First-principles data

At the r²SCAN+rVV10 shifted to the HSE06 gap level, CsLiPuSe3 (Cmcm) shows a refractive index in the long-wavelength limit of 2.56, a high-frequency dielectric constant of 6.53, a refractive index at a wavelength of 589 nm of 2.41, a birefringence in the long-wavelength limit of 0.505, a double refraction for 589 nm light of 0.311 and an absorption threshold for vertical transitions at α = 1 μm⁻¹ of 1.63 eV.

According to r2SCAN meta-GGA, Au₃Bi (R3̄m) has a DOS at the Fermi level (SOC included) of 0.39 per eV per atom.

According to r²SCAN+U, Rb₂Co(SeO₄)₂·6H₂O Tutton's salt has a zz component of the Rb electric-field-gradient tensor in its principal axis system of 1.98 ×10²¹ V/m², an EFG asymmetry (Rb) of 0.66, a Rb NQCC (absolute value) of 6.40 MHz, a highest ν_NQR(Rb) of 3.43 MHz, a zz component of the Co electric-field-gradient tensor in its principal axis system of 10.5 ×10²¹ V/m² and an EFG asymmetry (Co) of 0.35.

According to r²SCAN+U, NaMgNpCl6 (P-31c) has a volume magnetization μ0M of 0.19 T.

According to r²SCAN shifted to the HSE06 gap, Li₄Er₃TmS₈ (R3̄m) (remark: 4f levels left out) has an absorption threshold for vertical transitions at α = 1 μm⁻¹ of 3.98 eV, a calculated optical absorption onset relative to Eg of 1.05 eV, an absorption threshold for vertical transitions at α = 10 μm⁻¹ of 4.03 eV, an optical absorption coefficient for vertical transitions at a wavelength of 589 nm of 0.00 per μm and an ideal solar cell efficiency for a 0.5 μm thick absorber with direct absorption only of 0.0 %.

According to r2SCAN meta-GGA, SrCa₂AsN (P4/mmm) has a volume of 23 Å³/atom.

According to r2SCAN meta-GGA, Cs₂TiH₄F₁₀ (P2₁/c) has a F 2p orbital occupancy per atom of 5.6 and a band center ε_2p − E_VBM of occupied F states of -1.22 eV.

According to r2SCAN meta-GGA, Zr₅Pb₃Sn (P6₃/mcm) has a bare Drude plasma energy of 2.85 eV, a minimum principal-axis bare plasma energy ħω_p,min of 2.26 eV, a lowest plasmon energy ħω_pl of 15.71 eV, an opaque-surface solar absorptance α_sol of 48 %, a T_lum (film thickness 10 nm) of 27 % and a hyperbolic window width of 0.00 eV.